* SrNiSe3 (P63mc): PET-MAD-S 1.6 (machine-learned potential) lowest zone-center optical phonon frequency (negative if imaginary) 31.29 cm-1
* tetrafluorobenzene (#14), 2 GPa: r2SCAN+D3(BJ) lowest zone-center optical phonon frequency (negative if imaginary) 47.79 cm-1
* Sc4PtNi2Sn (#166): HSE06 lowest zone-center optical phonon frequency (negative if imaginary) -44.79 cm-1
* Au2Cu3NiSn2 (#38): PBEsol lowest zone-center optical phonon frequency (negative if imaginary) 38.43 cm-1
* ZnCl2, sheet, +0.75% biaxial strain in its plane: PBEsol lowest zone-center optical phonon frequency (negative if imaginary) 124.7 cm-1
* Mo3B4 (#71): MACE-MPA-0 (machine-learned potential) lowest zone-center optical phonon frequency (negative if imaginary) 138.6 cm-1
* MnCo7 (#187): LDA (remark: doubtful) lowest zone-center optical phonon frequency (negative if imaginary) 142.7 cm-1
* C14H16Cu2N8S4 (P-1), at 1 GPa: rVV10 lowest zone-center optical phonon frequency (negative if imaginary) 61.91 cm-1
* Sc2ZrIn (P4/mmm): HSE06 lowest zone-center optical phonon frequency (negative if imaginary) 110.9 cm-1
* KGaGeO4 (I-4): r2SCAN lowest zone-center optical phonon frequency (negative if imaginary) 119.2 cm-1
* MnAlSi (#129): PET-OMat-S (machine-learned potential) lowest zone-center optical phonon frequency (negative if imaginary) 185.0 cm-1
* MgAg5 (#12): PBEsol lowest zone-center optical phonon frequency (negative if imaginary) 86.56 cm-1
* Zr2Ta2NbCo (#12): PET-OMat-S (machine-learned potential) lowest zone-center optical phonon frequency (negative if imaginary) 55.73 cm-1
* TiFeAl (#107): SevenNet-l3i5 (machine-learned potential) (remark: doubtful: it relaxed to a cell whose proportions differ from the given one's by over 8%) lowest zone-center optical phonon frequency (negative if imaginary) 216.4 cm-1
* BeAg2GeS4 (#121): PBEsol lowest zone-center optical phonon frequency (negative if imaginary) 51.92 cm-1
* Sc3In2N5 (Immm), -1.5% biaxial strain in the (100) plane: r2SCAN lowest zone-center optical phonon frequency (negative if imaginary) 115.8 cm-1, mean high-frequency relative permittivity 8.501, isotropically averaged refractive index n(λ → ∞) 2.916
* Sc2Au2Ag3 (#12): PET-MAD-S 1.6 (machine-learned potential) lowest zone-center optical phonon frequency (negative if imaginary) 66.58 cm-1
* Au4AgSb (C2/m): PET-MAD-S 1.6 (machine-learned potential) (remark: doubtful: it relaxed to a cell whose proportions differ from the given one's by over 8%) lowest zone-center optical phonon frequency (negative if imaginary) 36.01 cm-1
* CdSnSeTe (#156): rVV10 lowest zone-center optical phonon frequency (negative if imaginary) 12.18 cm-1
* CoPt (#123), at the lattice parameters of RuPt: MACE-MPA-0 (machine-learned potential) lowest zone-center optical phonon frequency (negative if imaginary) 116.0 cm-1
* MnCoCd2 (#123): PET-OMat-S (machine-learned potential) lowest zone-center optical phonon frequency (negative if imaginary) 92.32 cm-1
* CH4N2O (P21212), at 1 GPa: HSE06+D3(BJ) (remark: doubtful: it relaxed to a cell whose proportions differ from the given one's by over 8%) lowest zone-center optical phonon frequency (negative if imaginary) 105.0 cm-1
* Mn2CoZn (#216): PBEsol (remark: not the ground state) lowest zone-center optical phonon frequency (negative if imaginary) 179.6 cm-1
* RaAgSCl (#129): PBEsol lowest zone-center optical phonon frequency (negative if imaginary) 26.17 cm-1, mean high-frequency relative permittivity 5.849, isotropically averaged refractive index n(λ → ∞) 2.419